Calculations on TiCl4 adsorbed on amorphous HfO2 with 6.7 OH per nm² (1.19 nm² cell) with HSE06-D3(BJ)//r2SCAN+rVV10 (remark: not checked against measurements; includes a surface proton's move; one patch of a glass that a learned potential made; the adsorbed molecule has a nearly broken bond) yield a molecular adsorption energy (negative if bound) of -2.45 eV.
With optB86b-vdW on r2SCAN geometries, we obtain for Fe dissolved in nickel monosilicide (NiSi) [Pnma] (chemical potentials bounded by the elemental phases or spontaneous vacancy formation, competing compounds not considered) (remark: the same calculation in r2SCAN missed its lab check; this route is in doubt) an equilibrium activation energy for diffusion by the Ni vacancy mechanism, relative to its most stable site (Ni-rich limit) of 4.54 eV and an equilibrium activation energy Q for diffusion via Ni vacancies in the Si-rich limit, measured from its lowest-energy site of 3.56 eV.
With DFT-r2SCAN, we obtain for an O atom (bonded to 3 Ga; 3.62 Å from the defect) at an O vacancy (charge 0; the missing O was bonded to 3 Ga; nearest metals Ga at 1.6 Å, Ga at 1.6 Å, Ga at 3.0 Å, Ga at 3.1 Å and Ga at 3.8 Å) in amorphous Ga2O3 (remark: such values missed their lab check; a learned potential made the glass) an oxygen-17 quadrupolar coupling C_Q of 4.00 MHz and an asymmetry η<sub>Q</sub> of the quadrupole coupling tensor of 0.69.
Calculations on AlHI<sub>2</sub>* dissociation to AlI<sub>2</sub>* + H* at the (110) surface of molybdenum with harmonic transition-state theory on optB88-vdW//rev-vdW-DF2 (remark: the same calculation in rev-vdW-DF2 missed its lab check on barriers; no saddle, as the path falls straight to the products; a reactant or product has no intact minimum; further bonds break past the saddle) yield a log10 of the probability of reaction per surface impingement from the gas at 300 °C of 0.0.
Calculations on the reaction Ta(NMe2)5 → Ta(NMe2)4* + NMe2* (dissociative adsorption) on bare amorphous InGaZnO4 (1.16 nm² simulation cell) with r2SCAN+rVV10 (remark: not checked against measurements; one patch of a glass that a learned potential made) yield an adsorption energy prior to reaction, negative for binding of -2.94 eV.
With ωB97M-V/SMD//B3LYP-D4 with no outer waters, we obtain for the aqueous conversion of [Cu(NH2OH)2(H2O)4]²⁺ (octahedral, doublet, ligand bound by 1 O on N and 1 amine N, protonated at O on N and amine N) to [Cu(NH2OH)2(H2O)4]²⁺ (octahedral, doublet, ligand bound by 2 amine N, protonated at O on N ×2) (ligand, in any protonation state: hydroxylamine) (remark: not checked against measurements) a standard Gibbs energy change at 25 °C of 1.2 kJ/mol.
With r2SCAN with HSE06 band edges, we obtain for Sb on Si's site in alpha-Si3N4 [P31c] (on the 6c site with 4 N neighbours at a mean 1.74 Å) (remark: a further charge may be stable; this method missed its lab check) an upper limit of the stable charge-state range of 1 e.
Calculations on InP [F-43m] (in biaxial tension in (111), equal strains in the plane, free along its normal) with DFT-r2SCAN yield an in-plane normal stress component parallel to [1-10] at the stress maximum (positive if tensile) of 12.1 GPa, a normal stress along the in-plane direction transverse to [1-10] at the highest stress (tensile positive, compressive negative) of 12.1 GPa, a d<sub>min</sub>(In–P) at peak stress (neighbor pairs of the unstrained lattice) of 2.54 Å and a max. In-P interatomic distance at max. stress (zero-strain neighbor list) of 2.95 Å.
With RPA@PBEsol//r2SCAN+rVV10, we obtain for AlCl3 precursor or reactant on a fluorinated hexagonal wurtzite ZnO(10-10) surface with 11.9 fluorine atoms per nm² (associative (non-dissociative) adsorption at 0.75 nm⁻²) (remark: not checked against measurements; counts from the monomer, though the vapour can be largely dimers; the surface is metastable, as it has a lower form; at best metastable, as a reacted form is lower in r2SCAN+rVV10; a bond of the surface opens) an adsorbate binding energy E<sub>b</sub> (more negative = stronger binding) of -1.76 eV.
Calculations on rutile-phase TiO<sub>2</sub> with 1 substitutional Zr on the Ti sublattice per 8-formula-unit supercell ((110) film at -2% biaxial strain, space group Imm2, the ideal rutile cell's axes a ≤ b) with r2SCAN+rVV10 (remark: this method missed its lab check; for one orientation of the dopants; r2SCAN+rVV10 missed a lab check of how strain shifts anatase's soft mode; undoped rutile TiO2 comes out much too soft) yield a frequency of the soft mode polarized along a of 110 cm-1, a b-axis soft-mode frequency of 110 cm-1, a soft-mode frequency ω<sub>s</sub> in the c direction of 208 cm-1, a soft-mode dielectric strength normalised to the sum over all polar phonons (E ∥ a) of 0.15, a soft-mode dielectric strength normalised to the sum over all polar phonons (E ∥ b) of 0.15 and a proportion of the ionic dielectric response along c arising from the soft phonon of 0.90.
With DFT-r2SCAN, we obtain for V<sub>Ge</sub>-H<sub>i</sub> in diamond-cubic germanium (at the measured lattice, charge -3, C3v symmetry, local vibrational mode: the 2nd highest of 2, a bend or wag of H across its bond to Ge, 2-fold degenerate) (remark: the cell may be too small; less sure, as it changed much in a smaller cell) a mode frequency (harmonic) of 449 cm-1 and a harmonic vibrational frequency of the deuterated defect (H → D) of 331 cm-1.
With a collision-limit estimate on ωB97M-V//PBE0-D3(BJ), we obtain for the gas-phase reaction AlH2(OSiMe3) → AlH2 + OSiMe3 (remark: not checked against measurements) a log10 of an upper bound on the high-pressure rate constant in s⁻¹ at 200 °C of -44.8, a log10 of an upper bound on the high-pressure rate constant in s⁻¹ at 300 °C of -33.8 and a log10 of an upper bound on the high-pressure rate constant in s⁻¹ at 400 °C of -26.1.
Calculations on a Ga atom (neighbours O at 1.82, 1.88 and 1.94 Å; nearest metal Ga at 2.98 Å; 1.71 Å from the defect) with the most spin in its sphere at an O vacancy holding one H (charge 0; as H on metal; the missing O was bonded to 3 Ga; nearest metals Ga at 1.7 Å, Ga at 1.7 Å, Ga at 2.0 Å, Ga at 3.3 Å and Zn at 3.4 Å) in a-Ga-Zn-O (cation ratio Ga:Zn = 2:1) with LAK on r2SCAN geometries (remark: a learned potential made the glass; this form is never the stable one in HSE06) yield an atomic s spin population ρ<sub>s</sub> in the PAW sphere of 0.161 electrons, a p-orbital spin population in the atom's PAW sphere of 0.120 electrons and a local d spin magnetization in the PAW sphere of 0.000 electrons.
With RPBE//r2SCAN+rVV10, we obtain for I/NiAl(110) with 1.1 I atoms nm⁻² adsorbed on the originally clean surface (in-plane supercell area: 0.92 nm2) (remark: r2SCAN+rVV10 missed its lab check on level shifts) an electron work function of 4.38 eV and a Δφ vs. the unmodified surface of -0.24 eV.
With r2SCAN+rVV10 on rescaled r2SCAN geometries, we obtain for one nitrogen atom captured by a single vacancy in iridium (Ir) [Fm-3m] (remark: not checked against measurements) a log10 of the vacancy concentration per host atom required to trap 50% of the N at 100 °C of -13.8, a log10 of the vacancy concentration per host atom required to trap 50% of the N at 400 °C of -8.1 and a log10 of the vacancy concentration per host atom required to trap 50% of the N at 800 °C of -5.4.
With HSE06-D3(BJ)//r2SCAN+rVV10, we obtain for the reaction (O)2Al(OiPr)* + H2O → (O)2Al(OH)* + iPrOH (co-reactant's ligand exchange; following O-H* + AlMe2(OiPr) → O-AlMe(OiPr)* + CH4 and then O-H* + O-AlMe(OiPr)* → (O)2Al(OiPr)* + CH4; the grafted Al is bonded to one Al, two O and one OH of the surface) on α-Al<sub>2</sub>O<sub>3</sub>(0001), hydroxylated, 15.3 bridging OH groups/nm² (1.37 nm² simulation cell) (remark: r2SCAN+rVV10 missed its lab check on barriers) an activation barrier from the adsorbed state of 0.63 eV, an energy of the transition state above the separated reactants of -0.09 eV, a reverse barrier height with respect to the products in their adsorbed state of 0.38 eV and an overall barrier height, largest energy difference between any state and a later, higher one, counting desorption of 0.92 eV.